- aqueous [Ti(C6H5O7)(OH)2(H2O)]⁻ ion, distorted octahedral, singlet, ligand bound by 1 alcohol O and 2 carboxyl O, protonated at carboxyl O; ligand, in any protonation state: citrate: B3LYP-D4/C-PCM with no outer waters bond length from Ti to the ligand's alcohol O 1.854 Å, bond distance from titanium to the nearest carboxyl oxygen of the ligand 2.038 Å, maximum bond length d(Ti–O) to the ligand's carboxyl oxygen 2.174 Å, shortest Ti–OH bond length 1.833 Å, maximum Ti–O bond length to a hydroxide ligand 1.856 Å, Ti–OH2 bond length 2.156 Å
- [Ti(C6H5O7)(OH)(H2O)2] in aqueous solution, distorted octahedral, singlet, ligand bound by 1 alcohol O and 2 carboxyl O, protonated at carboxyl O; ligand, in any protonation state: citrate: B3LYP-D4/C-PCM with no outer waters bond length from Ti to the ligand's alcohol O 1.820 Å, bond distance from titanium to the nearest carboxyl oxygen of the ligand 1.943 Å, maximum bond length d(Ti–O) to the ligand's carboxyl oxygen 2.041 Å, Ti–O distance to the hydroxido ligand 1.798 Å, length of the shortest Ti–OH₂ bond 2.120 Å, longest Ti–O(aqua) distance 2.176 Å